First-principles data

tetragonal PbBe4SSe4 (space group I-4m2)
functional: DFT (r2SCAN)
remark: doubtful
mean electron mass: 1.97 electron masses

Pb2HfTiO6 (space group R3), on the lattice of Pb2HfZrO6
functional: DFT (r2SCAN)
mean distance to the nearest neighbour: 2.066 Å
mean distance from the Ti site to its 6 nearest neighbours: 1.998 Å

orthorhombic TaW (space group Cmme)
functional: DFT (r2SCAN)
lattice constant a: 3.221 Å
lattice constant b: 4.613 Å
lattice constant c: 9.065 Å
density: 17.99 g/cm³
mean distance to the nearest neighbour: 2.737 Å

tetragonal CaCuAsN (space group P4/nmm)
functional: hybrid DFT (HSE06)
bulk modulus: 91 GPa

Rb2ZnGeS4 (space group I-42m)
functional: DD-RSH-CAM
calculated band gap: 4.91 eV

Rb2MnI5Br (space group I4mm)
functional: DFT (r2SCAN)
lattice constant a: 7.913 Å
lattice constant c: 11.25 Å
density: 4.433 g/cm³
mean distance to the nearest neighbour: 2.943 Å

C15b Laves phase MgCu4Sn
functional: DFT-LDA
energy of formation: -0.15 eV per atom

orthorhombic Ti2VSn (space group Ama2)
functional: DFT (r2SCAN)
calculated band gap: 0.00 eV

monoclinic Ir2CoNi (space group C2/m)
functional: BLYP
density of states within about 0.2 eV of the Fermi level: 1.399 states/eV per atom
mean Fermi velocity: 3.305 10⁵ m/s
spin polarisation near the Fermi level: -14.45 %
largest spin moment on one atom: 1.563 μB

NaLa2TaO6 (space group P21/c), -0.8% biaxial strain in the (010) plane
functional: SG4
volume: 13.6 Å³ per atom

rhombohedral BaSrAsI (space group R3m), on the lattice of BaSrSbI
functional: optB88-vdW
calculated smallest direct gap: 1.559 eV

orthorhombic Pd4ZnCuAl2 (space group Cmmm)
functional: HSEsol
density of states within about 0.2 eV of the Fermi level: 0.249 states/eV per atom

RbCdSbBr3Cl3 (space group P1)
functional: DD-RSH-CAM
calculated band gap: 5.21 eV

W2IrNi (space group P4/mmm)
functional: DFT-LDA
density of states within about 0.2 eV of the Fermi level: 0.577 states/eV per atom
mean Fermi velocity: 4.680 10⁵ m/s

tetragonal Co2NiIn3 (space group P4/mmm)
functional: HISS
net moment: 0.63 μB per atom

hexagonal Mn3Sn (space group P63/mmc)
functional: hybrid DFT (HSE06)
remark: without LO-TO splitting
top optical phonon: 218 cm⁻¹

trigonal Eu2O2Se (space group P-3m1), -3% uniaxial strain along [11-20]
functional: DFT (r2SCAN)
density of states within about 0.2 eV of the Fermi level: 0.870 states/eV per atom
spin polarisation near the Fermi level: 92.06 %
largest spin moment on one atom: 6.142 μB
energy relative to the unstrained cell: 5.981 meV/atom
uniaxial stress, positive in tension: -3.388 GPa

tetragonal Ir3Si (space group P4/mmm)
functional: MACE-MPA-0 (machine-learned potential)
energy of formation: -0.22 eV per atom
expt.: Ir3Si (I4/mcm): formation enthalpy = -36.7 kcal/mol (298 K)

Ir5ZnAl4 (space group P4/mmm)
functional: DFT (PBEsol)
density of states within about 0.2 eV of the Fermi level: 0.124 states/eV per atom
shear modulus (Hill average): 130.2 GPa
Young's modulus (Hill average): 331.8 GPa
elastic constant C11: 405.0 GPa
elastic constant C12: 168.8 GPa
elastic constant C13: 165.5 GPa

I (space group P2/c), +2% biaxial strain in the (001) plane
functional: DFT-LDA
energy relative to the unstrained cell: 1.099 meV/atom
mean in-plane stress, positive in tension: 0.235 GPa

tetragonal K2Li2SeTe (space group P4mm), -2.4% uniaxial strain along [110]
functional: HISS
calculated band gap: 3.58 eV

MgNiPd2 (space group P4/mmm)
functional: PET-OMat-S (machine-learned potential)
elastic constant C44: 89.22 GPa
Poisson's ratio (Hill average): 0.371
longitudinal speed of sound in a polycrystal: 4.550 km/s
transverse speed of sound in a polycrystal: 2.062 km/s
elastic Debye temperature: 285.1 K

A15 V3Ga (space group Pm-3n)
functional: GAM
energy of formation: -0.26 eV per atom

Gd3RhZn2 (space group P4/mmm)
functional: hybrid DFT (HSE06)
energy of formation: -0.50 eV per atom

cubic K2LiSb (space group F-43m)
functional: DFT (PBEsol)
remark: doubtful
static permittivity: 15.7

orthorhombic Ca2CuNi2 (space group Immm)
functional: r2SCAN+rVV10
calculated band gap: 0.00 eV

orthorhombic Mo3RhAl4 (space group Cmmm)
functional: DFT (PBEsol)
remark: without LO-TO splitting
top optical phonon: 396 cm⁻¹

hexagonal KLiTe (space group P63/mmc)
functional: DFT (PBEsol)
energy of formation: -1.02 eV per atom

tetragonal Al2BAs3 (space group I-4m2)
functional: r2SCANh
calculated smallest direct gap: 1.675 eV

monoclinic Sc2AgP2O (space group C2/m)
functional: MACE-MPA-0 (machine-learned potential)
shear modulus (Hill average): 38.69 GPa
Young's modulus (Hill average): 101.0 GPa
Poisson's ratio (Hill average): 0.305
longitudinal speed of sound in a polycrystal: 5.421 km/s
transverse speed of sound in a polycrystal: 2.874 km/s
elastic Debye temperature: 377.2 K

tetragonal Rb2WOCl5 (space group I4mm), +0.75% uniaxial strain along [001]
functional: PET-OMat-S (machine-learned potential)
lowest optical phonon at the zone centre (negative if imaginary): -32.67 cm⁻¹

tetragonal B2PN (space group I-42d)
functional: DFT (PBEsol)
bulk modulus: 243 GPa